Computed values

- amorphous Nb₂O₅-Ta₂O₅ (molar ratio 54:46): r²SCAN (remark: a learned potential made the glass) static dielectric constant 21.845
- amorphous Si70Ba20Y10 oxynitride with 16% N: r2SCAN+rVV10 (remark: a learned potential made the glass; this method failed its lab check; its conductivities tend to be low) Allen-Feldman thermal conductivity at 300 K 0.645 W/(m K), thermal diffusivity at 300 K 0.349 mm²/s
- amorphous In53Al30Ga11Si6 oxide: r2SCAN+rVV10 (remark: a learned potential made the glass) mean Born charge (Al) 2.80 e, mean Born charge (Ga) 2.92 e, mean Born charge (In) 3.22 e, mean Born charge (O) -2.01 e, mean Born charge (Si) 3.25 e
- amorphous H₁₁N₁₈Si₇₁ (density 2.318 g/cm³): r²SCAN (remark: a learned potential made the glass) static dielectric constant 12.916
- amorphous Si55H45 at 1.650 g/cm³: r2SCAN+rVV10 (remark: a learned potential made the glass) Cahill-Pohl minimum thermal conductivity at 300 K 0.88 W/(m K), Cahill-Pohl minimum thermal conductivity at high temperature 0.98 W/(m K), longitudinal speed of sound 5.21 km/s, transverse speed of sound 3.01 km/s
- amorphous As11Te59Se30: r2SCAN+rVV10 (remark: a learned potential made the glass; this method failed its lab check; its conductivities tend to be low) Allen-Feldman thermal conductivity at 300 K 0.130 W/(m K), thermal diffusivity at 300 K 0.110 mm²/s
- amorphous Si36Mg25La24Al15 oxynitride with 8% N: r²SCAN (remark: a learned potential made the glass) static dielectric constant 12.046
- amorphous Zr₅₄Cu₄₆: r²SCAN (remark: a learned potential made the glass; this method failed its lab check) total thermal conductivity at 300 K 5.03 W/(m K), electronic thermal conductivity at 300 K 4.39 W/(m K), vibrational thermal conductivity at 300 K 0.64 W/(m K)